DFT-r2SCAN gives Sr$_{2}$NiRh [Amm2] a critical temperature for antiferromagnetic order of 106 K.
DFT-r2SCAN predicts that MgNiRhIn [F-43m] has an A^U of 5.5.
r2SCAN+U with HSE06's shift gives melt-quenched amorphous (Bi$_{2}$O$_{3}$)$_{0.633}$(La$_{2}$O$_{3}$)$_{0.202}$(TiO$_{2}$)$_{0.165}$ (remark: a learned potential made the glass) a calculated Tauc gap energy E$_{T}$ of 3.267 eV and a RI at 633 nm of 2.291.
HSE06 + spin-orbit coupling predicts that In$_{0.3125}$Al$_{0.4375}$Ga$_{0.25}$N/GaN, (10$\bar{1}$0) orientation, at the in-plane lattice constant of GaN has a CBM of GaN relative to In$_{0.3125}$Al$_{0.4375}$Ga$_{0.25}$N of 0.405 eV.
r2SCAN + spin-orbit coupling predicts that Mn$_{3}$Co$_{2}$RuAs$_{3}$ [Amm2] has an orbital magnetic moment of cobalt with spins along the b axis of 0.026 Bohr magnetons.
DFT-r2SCAN gives LiYPt$_{2}$Ga$_{2}$ [P$\bar{3}$m1] an EFG V$_{zz}$ (Pt) of 23.9 ×10²¹ V/m² and a η$_{Q}$(Pt) of 0.00.
DFT-r2SCAN predicts that Au-197 Moessbauer spectrometry of Sc$_{2}$AuSe [R$\bar{3}$m] has an Au Mössbauer ΔE$_{Q}$ of -4.22 mm/s, an EFG V$_{zz}$ (Au) of -39.8 ×10²¹ V/m² and a η$_{Q}$(Au) of 0.00.
r2SCAN + spin-orbit coupling gives MnIr$_{3}$Al$_{4}$ [Pmmm] a Mn orbital magnetic moment (spin quantization axis along c) of 0.028 Bohr magnetons and a m$_{L}$(Mn) with spins along the a direction of 0.018 Bohr magnetons.
r2SCAN+rVV10 with HSE06 band edges predicts that a film of Sb$_{2}$TeSe$_{2}$(0001) on hexagonal CdSe(10$\bar{1}$0) (remark: this method missed its lab check) has a CBM of Sb$_{2}$TeSe$_{2}$ relative to CdSe of -0.35 eV.
HSE06 + spin-orbit coupling gives Sr$_{2}$CaTe$_{3}$ [P$\bar{3}$m1] a ratio of electrical conductivity to relaxation time at 900 K without doping of 1.9e-05 ×10¹⁸ per Ω m s.
r2SCAN + spin-orbit coupling predicts that Hf$_{2}$Fe$_{2}$Co$_{5}$ [Fmmm] has a m$_{L}$(Hf) with spins along the a direction of -0.038 Bohr magnetons.
r2SCAN+rVV10 gives the 2D heterostructure SnS$_{2}$/BiOI a dipole-induced potential step at the interface of 0.039 eV.
DFT-r2SCAN predicts that LaIr$_{2}$AlB [Cmcm] has an abs(C$_{Q}$) for Ir of 293 MHz and a highest nuclear quadrupole resonance frequency of iridium of 147 MHz.
DFT-r2SCAN predicts that AuAlO$_{2}$ [R$\bar{3}$m] has an EFG V$_{zz}$ (Au) of -12.8 ×10²¹ V/m², a η$_{Q}$(Au) of 0.00, an abs(C$_{Q}$) for Au of 169 MHz and a highest nuclear quadrupole resonance frequency of gold of 84.6 MHz.
DFT-r2SCAN predicts that Au-197 Moessbauer spectrometry of Pt$_{2}$AgAu [C2/m] has an Au Mössbauer ΔE$_{Q}$ of 0.80 mm/s, an EFG V$_{zz}$ (Au) of 7.22 ×10²¹ V/m² and a η$_{Q}$(Au) of 0.51.
r2SCAN + spin-orbit coupling predicts that Fe$_{3}$Si [Immm] has an orbital magnetic moment of silicon with spins along the b axis of -0.002 Bohr magnetons and a Si orbital magnetic moment (spin quantization axis along c) of -0.001 Bohr magnetons.
r2SCAN+U predicts that CoP$_{2}$O$_{6}$ [C2/c] (T = 600 K) has a phonon frequency below which 50% of the heat is carried of 66 cm-1.
DFT-r2SCAN predicts that amorphous Al0.9Y0.1O1.5 on SiGe (remark: a learned potential made the glass; this method failed its lab check) has a ρ (insulator) of 3.251 g/cc and an electronic contribution to the insulator's dielectric constant of 2.806.
DFT-r2SCAN gives Nb$_{2}$Mn$_{3}$Ru [C2] an EFG V$_{zz}$ (Nb) of -2.00 ×10²¹ V/m², a η$_{Q}$(Nb) of 0.39, an abs(C$_{Q}$) for Nb of 15.5 MHz, a highest nuclear quadrupole resonance frequency of niobium of 2.55 MHz, an EFG V$_{zz}$ (Ru) of -1.14 ×10²¹ V/m² and a η$_{Q}$(Ru) of 0.16.
DFT-r2SCAN predicts that the 193Ir Mössbauer spectrum of AgIrF7 [Pnma] has an Ir Mössbauer ΔE$_{Q}$ of 4.20 mm/s, an EFG V$_{zz}$ (Ir) of 27.2 ×10²¹ V/m² and a η$_{Q}$(Ir) of 0.02.
DFT-r2SCAN gives Ca$_{2}$PdPt$_{3}$ [R$\bar{3}$m] an EFG V$_{zz}$ (Pt) of -26.0 ×10²¹ V/m² and a η$_{Q}$(Pt) of 0.04.
r2SCAN + spin-orbit coupling predicts that W$_{2}$MoTe$_{4}$Se$_{2}$ [P3m1] (remark: The undoped crystal's own electrons and holes change the coefficient by 10 μV/K or more up to 10¹⁸ per cm³ at 300 K, up to 10¹⁹ at 600 K and up to 10²⁰ at 900 K, and the second set's often at heavier doping and lower temperature too. Those values, of which some even have their sign reversed, hang on the gap, and on giving electrons and holes the same relaxation time. r2SCAN usually makes a gap too narrow. HSE06 gives these bands a gap of 0.38 eV) has a Seebeck coefficient at zero doping and 300 K with 1/τ(E) ∝ DOS(E) of -10 uV/K.
r2SCAN + spin-orbit coupling gives NiFeSe$_{2}$ [P$\bar{4}$m2] a Fe orbital magnetic moment (spin quantization axis along c) of 0.048 Bohr magnetons and an orbital magnetic moment of iron with spins along the b axis of 0.068 Bohr magnetons.
DFT-r2SCAN predicts that HfRhIrPt [Pmmm] has an EFG V$_{zz}$ (Hf) of 3.61 ×10²¹ V/m², a η$_{Q}$(Hf) of 0.56, an abs(C$_{Q}$) for Hf of 294 MHz, a highest nuclear quadrupole resonance frequency of hafnium of 60.9 MHz and an EFG V$_{zz}$ (Rh) of 2.23 ×10²¹ V/m².